First-principles data

strontium nickel oxide SrNi4O8 (R-3m), Si dopant on a Ni site (SiNi) (site 1 of 2), 1 in 8
functional: r²SCAN
density of states within about 0.4 eV of the Fermi level: 0.281 states/eV per atom
spin polarisation near the Fermi level: 62.29 %
net spin moment of the cell: 3.999 μB
largest spin moment on one atom: 1.625 μB

Sn3Si5C3Ge5 (Pm), neutral C-on-Ge antisite (site 2 of 5), 32-atom cell
functional: GGA-PBEsol
density of states within about 0.4 eV of the Fermi level: 0.129 states/eV per atom

ordered Hf2Sn0.5Ge0.5 (P4/mcc)
functional: HSE06
density of states within about 0.4 eV of the Fermi level: 0.302 states/eV per atom

Ti (P6/mmm)
functional: r²SCAN
density of states within about 0.4 eV of the Fermi level: 1.023 states/eV per atom

aluminum gallium tin telluride AlGa3Sn4Te4 (Pm)
functional: r2SCAN+D3(BJ)
density of states within about 0.4 eV of the Fermi level: 0.087 states/eV per atom
shear modulus (Hill average): 15.05 GPa
Young's modulus (Hill average): 38.01 GPa
highest zone-centre vibration of the computed cell: 334.6 cm⁻¹
energy of mixing from GaSnTe and AlSnTe in the R-3m structure: -1.266 meV/atom
Poisson's ratio (Hill average): 0.263

Ni-Ag-Cu-Sn compound Ni3Ag7Cu2Sn4 (Pm), Co dopant on a Cu site (CoCu) (next to 4 Ag, 4 Ni and 4 Sn), 1 in 4
functional: SOGGA11
density of states within about 0.4 eV of the Fermi level: 0.489 states/eV per atom
spin polarisation near the Fermi level: -2.81 %
net spin moment of the cell: 0.248 μB
largest spin moment on one atom: 0.249 μB

Sc2RhGa3 (P63/mmc), Zn substituting for Ga, 1 in 18
functional: GGA-PBEsol
remark: doubtful: the average over energy may be far from the value at the Fermi level itself, and can even change the other way
density of states within about 0.4 eV of the Fermi level: 0.599 states/eV per atom

Ga4AlN2P3 (Cm)
functional: r²SCAN
density of states within about 0.4 eV of the Fermi level: 0.046 states/eV per atom

titanium tungsten aluminum carbide Ti3WAl2C2 (P3m1)
functional: AM05
density of states within about 0.4 eV of the Fermi level: 0.388 states/eV per atom

hafnium manganese nitride Hf3MnN (Cmcm), neutral missing Hf atom (VHf) (site 1 of 2), 30-atom cell
functional: HSE06
remark: doubtful: the cells may be in different spin or electronic states, so their differences needn't come from the stated change
density of states within about 0.4 eV of the Fermi level: 0.453 states/eV per atom

C2N3Nb4W (P-6m2), Mo dopant on a W site (MoW), 1 in 4
functional: r²SCAN
density of states within about 0.4 eV of the Fermi level: 0.326 states/eV per atom

Pd-Cu-Al compound Pd2CuAl (Pmmm)
functional: WC
density of states within about 0.4 eV of the Fermi level: 0.307 states/eV per atom

C6GeSi5Sn2 (P1), neutral Si-on-Sn antisite (SiSn) (next to 2 C), 28-atom cell
functional: GGA-PBEsol
density of states within about 0.4 eV of the Fermi level: 0.098 states/eV per atom

Al2NPTi6 (C2/m)
functional: r²SCAN
density of states within about 0.4 eV of the Fermi level: 0.633 states/eV per atom
shear modulus (Hill average): 83.05 GPa
Young's modulus (Hill average): 206.9 GPa
energy of mixing from Ti3AlN and Ti3AlP in the Cmcm structure: 20.41 meV/atom
Poisson's ratio (Hill average): 0.246
longitudinal speed of sound in a polycrystal: 7.656 km/s

Co4Ge2Si2Zr3 (Immm)
functional: GGA-PBEsol
density of states within about 0.4 eV of the Fermi level: 0.689 states/eV per atom

BiP3Sb2Sc6 (C2/m)
functional: r²SCAN
density of states within about 0.4 eV of the Fermi level: 0.240 states/eV per atom

Ti5In (P-62m), neutral In vacancy, 36-atom cell
functional: r2SCAN+SOC
density of states within about 0.4 eV of the Fermi level: 1.107 states/eV per atom

Sc3Pt7Si4 (P-1), neutral Si-on-Pt antisite (next to 4 Si), 28-atom cell
functional: r2SCAN+D3(BJ)-ATM
density of states within about 0.4 eV of the Fermi level: 0.417 states/eV per atom

tungsten aluminum oxide WAlO4 (Cmmm), Lu dopant on a W site (LuW), 12.5% Lu
functional: r²SCAN
density of states within about 0.4 eV of the Fermi level: 0.051 states/eV per atom

Nb-Al-Sn compound Nb6AlSn (Pm-3)
functional: r²SCAN
density of states within about 0.4 eV of the Fermi level: 1.115 states/eV per atom

tantalum molybdenum nitride TaMoN (P4/nmm), Sb dopant on a Mo site (SbMo), 12.5% Sb
functional: GGA-PBEsol
density of states within about 0.4 eV of the Fermi level: 0.300 states/eV per atom

cesium oxide CsO3 (P21/c)
functional: GGA-PBEsol
density of states within about 0.4 eV of the Fermi level: 0.658 states/eV per atom

scandium copper telluride Sc4CuTe (P21/m), I dopant on a Te site (ITe), 1 in 4
functional: GGA-PBEsol
density of states within about 0.4 eV of the Fermi level: 1.109 states/eV per atom

Au-Zn-Sn compound Au2Zn3Sn2 (P63/mmc), neutral Au interstitial (Au_{i}), 42-atom cell
functional: r²SCAN
remark: doubtful: a label or description may not fit the structure that was computed
density of states within about 0.4 eV of the Fermi level: 0.300 states/eV per atom